Task: estimate the DFT-r2SCAN result for a (010) slab of RuCrP$_2$ (space group Pmc2$_1$, No. 26) (12.2 Å film).
Answer: surface energy per unit area 2.39 J m-2

Q: What does r²SCAN+D3(BJ) give for a sheet of ScIn$_2$Se$_4$ (space group R-3m, No. 166) (1 layer)?
A: The WF is 3.90 eV.

Q: What does DFT-HSE06 give for the (100) surface of Ag8Sb (space group I4/mmm) (17.4 Å film) (remark: doubtful: it includes the strain energy of another functional's geometry)?
A: The surface energy per unit area is 0.85 J m-2.

Task: estimate the DFT-r2SCAN result for AgSnSiP3 (space group P1).
Answer: G$_H$ 35.43 GPa, Hill Young's modulus E$_H$ 92.21 GPa, Hill-averaged Poisson ratio 0.301, polycrystalline P-wave velocity 5.328 km/s, S-wave velocity of the polycrystalline material 2.842 km/s and Debye temperature Θ$_D$ from the average sound velocity 337.7 K

Task: estimate the DFT-r2SCAN result for Cs$_2$PtIClBr$_2$ (space group Pm, No. 6).
Answer: V/N 42.6 Å³ per atom

Task: estimate the DFT-PBEsol result for the (11-20) surface of Pb4CdSTe4 (space group R-3m) (4.4 Å film).
Answer: surface energy per unit area 0.22 J m-2

Q: What does DFT-PBEsol give for a (010) slab of Zn$_5$SeTe$_4$ (space group Cm, No. 8) (6.4 Å film)?
A: The surface energy per unit area is 0.36 J m-2.

Task: estimate the DFT-r2SCAN result for a neutral vacancy on the Au sublattice (next to 3 Au, 2 Mg and 7 Pd) in Mg$_2$Pd$_5$Au$_5$ (space group C2/m, No. 12) (36-atom cell).
Answer: electronic density of states near the Fermi level (within about 0.4 eV) 0.372 states/eV per atom

Task: estimate the MS-PBEl result for Ir incorporated on the Al sublattice in Co$_2$AlSi$_2$ (space group P-3m1, No. 164) (1 in 6).
Answer: electronic density of states near the Fermi level (within about 0.4 eV) 0.447 states/eV per atom

Task: estimate the vdW-DF3-opt1 result for a (10-10) slab of Zr$_2$VCo$_3$ (space group P6$_3$/mmc, No. 194) (13.0 Å film).
Answer: calculated E$_g$ 0.00 eV

Task: estimate the DFT-r2SCAN result for a (100) slab of CaAuInGa (space group C2/m, No. 12) (15.6 Å film) (remark: doubtful: it includes the strain energy of another functional's geometry).
Answer: surface energy per unit area 0.76 J m-2

Task: estimate the DFT-PBEsol result for Se incorporated on the As sublattice (site 1 of 3) in Ga$_7$BAs$_4$Sb$_4$ (space group Amm2, No. 38) (1 in 8) (remark: doubtful).
Answer: energy of substitution 0.17 eV

Task: estimate the PET-OMat-S (machine-learned potential) result for NbFeGe (space group Pnma, No. 62).
Answer: enthalpy of formation -0.36 eV atom⁻¹

Q: What does r²SCAN+D3(BJ)-ATM give for Nb$_2$Ti$_3$C$_5$ (space group C2/m, No. 12)?
A: The electronic density of states near the Fermi level (within about 0.2 eV) is 0.269 states/eV per atom.

Q: What does DFT-PBEsol give for MoGaO$_4$ (space group I4$_1$md, No. 109)?
A: The bulk modulus B$_0$ is 219 GPa.

Task: estimate the DFT-PBEsol result for a (11-20) slab of K$_4$BeP$_2$ (space group R-3m, No. 166) (8.3 Å film).
Answer: ionisation energy 2.75 eV

Task: estimate the DFT-r2SCAN result for a (100) slab of Fe$_2$P (space group Pnma, No. 62) (11.0 Å film) (remark: doubtful: it includes the strain energy of another functional's geometry).
Answer: surface energy per unit area 1.56 J m-2

Task: estimate the DFT-PBEsol result for a neutral vacancy on the Bi sublattice in K$_4$Ag$_2$SbBi (space group Amm2, No. 38) (32-atom cell) (remark: doubtful: the moment doesn't fit the electron count, so bands are partly filled on this k-mesh).
Answer: total spin magnetic moment of the cell 0.736 μB and largest atomic spin magnetic moment 0.024 μB

Q: What does DFT-HSE06 give for MnFeCo3Pd3 (space group C2/m)?
A: The electronic density of states near the Fermi level (within about 0.4 eV) is 0.249 states/eV per atom, the degree of spin polarisation around E$_F$ is -16.82 % and the largest atomic spin magnetic moment is 4.120 μB.

Q: What does DFT-PBEsol give for a (110) slab of MnRhNiAl (space group F-43m, No. 216) (6.2 Å film)?
A: The electronic density of states near the Fermi level (within about 0.2 eV) is 0.738 states/eV per atom, the degree of spin polarisation around E$_F$ is -10.85 % and the largest atomic spin magnetic moment is 3.739 μB.

Q: What does DFT-HSE06 give for Si incorporated on the As sublattice (4-fold site) in LaIrRhAs$_2$ (space group Cmme, No. 67) (1 in 12) (remark: doubtful: it includes the strain energy of another functional's geometry)?
A: The energy of substitution is -0.41 eV.

Task: estimate the OFR2 result for a neutral vacancy on the O sublattice (10-fold site) in CaPuO$_4$ (space group R-3m, No. 166) (24-atom cell).
Answer: total spin magnetic moment of the cell 10 μB and largest atomic spin magnetic moment 3.077 μB

Task: estimate the r²SCAN+rVV10 result for SnPb$_2$O$_4$ (space group P1, No. 1).
Answer: orientationally averaged effective hole mass (harmonic average) 1.370 m_0 and alloy formation enthalpy from the P21/c parent compounds Sn$_3$O$_4$ and Pb$_3$O$_4$ -58.35 meV/atom

Task: estimate the HISS result for K3TiNb2O9 (space group P-3m1).
Answer: electronic density of states near the Fermi level (within about 0.4 eV) 0.319 states/eV per atom